First-principles data

According to DFT-PBEsol, the (101) surface plane of MnNi$_2$Ga$_3$ (space group P4/mmm, No. 123) (d$_{slab}$ = 10.5 Å) has a surface energy of 1.82 J/m2.

According to DFT-HSE06, the (010) surface plane of MnFeGe (space group Pmmn, No. 59) (d$_{slab}$ = 9.4 Å) (remark: doubtful: it includes the strain energy of another functional's geometry) has a surface energy of 1.27 J/m2.

According to PET-OMAD-S (machine-learned potential), the (11$\bar{2}$0) surface plane of PtAgBi$_2$ (space group P$\bar{3}$m1, No. 164) (d$_{slab}$ = 8.9 Å) has a surface energy of 0.72 J/m2.

According to r2SCAN+rVV10, the (110) surface of Sc3Co2Pd (space group P4/mmm) (8.9 Å film) has a surface energy of 1.93 J/m2.

According to SevenNet-0 (machine-learned potential), the (010) surface plane of Ba$_2$Bi$_2$O$_2$Te$_3$ (space group C2/m, No. 12) (d$_{slab}$ = 8.7 Å) has a surface energy of 0.29 J/m2.

At the DFT-r2SCAN level, the (11$\bar{2}$0) surface plane of Hf$_4$C$_2$AsTe (space group P$\bar{6}$m2, No. 187) (d$_{slab}$ = 8.6 Å) shows a surface energy of 1.89 J/m2.

At the DFT-r2SCAN level, the (110) surface plane of CaLaZn (space group I4mm, No. 107) (d$_{slab}$ = 12.7 Å) shows a surface energy of 0.72 J/m2.

At the WC level, the (11-20) surface of BaCa2Br6 (space group P-31m) (7.4 Å film) (remark: doubtful: it includes the strain energy of another functional's geometry) shows a surface energy of 0.21 J/m2.

According to r2SCAN+D3(BJ), the (010) surface plane of CdZn$_3$Se$_2$Te$_2$ (space group Cm, No. 8) (d$_{slab}$ = 4.2 Å) has a surface energy of 0.37 J/m2.

According to DFT-PBEsol, the (100) surface plane of Au$_8$Al (space group C2/m, No. 12) (d$_{slab}$ = 4.4 Å) has a surface energy of 1.22 J/m2.

At the WC level, the KAuCl2 (11-20) surface (space group P6_3/mmc, #194) (7.4 Å film) (remark: doubtful: it includes the strain energy of another functional's geometry) shows a surface energy of 0.13 J/m2.

At the DFT (LDA) level, the (11-20) surface of CaCuAs (space group P-6m2) (4.1 Å film) (remark: doubtful: it includes the strain energy of another functional's geometry) shows a surface energy of 1.14 J/m2.

According to DFT-r2SCAN, the (100) surface of Zr2Co2Sn (space group Cmmm) (7.7 Å film) has a surface energy of 1.87 J/m2.

According to SevenNet-l3i5 (machine-learned potential), the (100) surface of CuAl2-type Ta2Ni (space group I4/mcm) (12.3 Å film) has a surface energy of 2.23 J/m2.

According to PET-OMat-S (machine-learned potential), the (100) surface of AgZnVO4 (space group I-4) (10.1 Å film) has a surface energy of 0.40 J/m2.

At the rev-vdW-DF2 level, the (010) surface plane of MgNiIn (space group Pnma, No. 62) (d$_{slab}$ = 8.6 Å) (remark: doubtful: it includes the strain energy of another functional's geometry) shows a surface energy of 1.05 J/m2.

At the DFT-r2SCAN level, the (100) surface plane of Pt$_2$GeSn (space group Pmmn, No. 59) (d$_{slab}$ = 7.9 Å) shows a surface energy of 1.09 J/m2.

At the DFT-HSE06 level, the (010) surface plane of Ba$_4$SrAu (space group P2$_1$/m, No. 11) (d$_{slab}$ = 8.4 Å) (remark: doubtful: it includes the strain energy of another functional's geometry) shows a surface energy of 0.30 J/m2.

According to HSE12, the (010) surface plane of Sc$_3$InN$_4$ (space group Pmmn, No. 59) (d$_{slab}$ = 11.3 Å) (remark: doubtful: it includes the strain energy of another functional's geometry) has a surface energy of 1.21 J/m2.

At the MACE-MPA-0 (machine-learned potential) level, the (010) surface of MnFe3Co (space group Cm) (5.9 Å film) shows a surface energy of 2.41 J/m2.

According to DFT-HSE06, the (010) surface of V2Rh3 (space group Immm) (3.6 Å film) (remark: doubtful: it includes the strain energy of another functional's geometry) has a surface energy of 2.17 J/m2.

According to DFT-PBEsol, the (11-20) surface of Ta4CN3 (space group P-6m2) (7.4 Å film) has a surface energy of 3.31 J/m2.

At the DFT-HSE06 level, the (100) surface plane of PtPb$_2$ (space group I4/mcm, No. 140) (d$_{slab}$ = 13.9 Å) (remark: doubtful: it includes the strain energy of another functional's geometry) shows a surface energy of 0.38 J/m2.

At the DFT-HSE06 level, the (100) surface plane of Pd$_5$Te (space group Cmmm, No. 65) (d$_{slab}$ = 8.1 Å) (remark: doubtful: it includes the strain energy of another functional's geometry) shows a surface energy of 1.09 J/m2.

According to DFT-PBEsol, the (010) surface plane of ScAu$_5$ (space group C2/m, No. 12) (d$_{slab}$ = 6.1 Å) has a surface energy of 1.33 J/m2.

According to r2SCAN+rVV10, the (100) surface of BaCaSi (space group Pnma) (16.9 Å film) has a surface energy of 1.04 J/m2.

At the PET-OMAD-S (machine-learned potential) level, the (010) surface plane of Ca$_2$Ga$_3$Al (space group Cm, No. 8) (d$_{slab}$ = 9.0 Å) shows a surface energy of 0.89 J/m2.

At the DFT-PBEsol level, the (110) surface plane of Rh$_2$NiAl (space group Fm$\bar{3}$m, No. 225) (d$_{slab}$ = 4.2 Å) shows a surface energy of 2.23 J/m2.

According to DFT-PBEsol, the (100) surface of Zn5S4Te (space group I-4) (4.3 Å film) has a surface energy of 0.73 J/m2.

According to DFT-PBEsol, the (110) surface plane of CoPtNi$_2$ (space group P4mm, No. 99) (d$_{slab}$ = 3.7 Å) has a surface energy of 2.50 J/m2.

At the MACE-MPA-0 (machine-learned potential) level, the (110) surface plane of InGeI$_3$ (space group Cmcm, No. 63) (d$_{slab}$ = 12.4 Å) shows a surface energy of 0.08 J/m2.

At the DFT-r2SCAN level, the (110) surface plane of HfZrAuAg (space group P4mm, No. 99) (d$_{slab}$ = 9.8 Å) shows a surface energy of 1.64 J/m2.